Computed values

At the DFT (r2SCAN) level, Ac2HfN2Se2 (I4/mmm) shows a hole effective mass (harmonic mean over directions) of 0.366 mₑ and a median optical transition energy E_med of 5.892 eV. According to r2SCAN+D4, monoclinic C8H4As2 (#14) has a hole effective mass (harmonic mean over directions) of 1.286 mₑ.